Calculated properties

When the surface reaction HCOOH_ads → COOH_ads + H_ads on Ir(211) with 12.8 × 10¹⁴ cm⁻² of preadsorbed F (slab area 1.09 × 10⁻¹⁴ cm² per cell) is calculated with r²SCAN+rVV10//rev-vdW-DF2 (remark: not checked against measurements), the reaction energy at infinite separation of the adsorbed species is 0.05 eV.
We ran HSE06-D3(BJ)//r²SCAN+rVV10 on the reaction Ti(HCOO)2* + F* + HCOOH(g) → Ti(HCOO)3* + HF(g) at a top Ti atom (originally bonded to 4 O and 2 F) on fluorinated anatase TiO₂(101) with an F coverage of 10.3 nm⁻² (periodic surface cell, 1.16 nm² in area) (remark: not checked against measurements) and found that its ΔE of ligand uptake is 0.39 eV.
We ran TASK on r²SCAN geometries on F-43m GaSb containing 5.5×10²⁰ cm⁻³ of Sn_Sb defects (3.12% of Sb sites) (periodic doping, neutral charge state, lattice vectors held at pristine r2SCAN+rVV10 values, SOC off) (remark: not checked against measurements) and found that its depth of EF below the valence-band edge for rigid undoped-host bands with the same hole count is 0.272 eV and its density of states at EF with the host bands unperturbed and EF shifted to give the same hole concentration is 3.2e+21 per eV per cm³.
We ran ωB97M-V/SMD//B3LYP-D4 on the aqueous reaction HCl + Hf(OH)3(NHHf(OH)3) → Hf(OH)3(NH2) + HfCl(OH)3 (undissociated molecules at 1 mol/L in pure water, no explicit solvent) (remark: checked against only a few measurements) and found that its ΔG at 25 °C is -106.3 kJ mol⁻¹.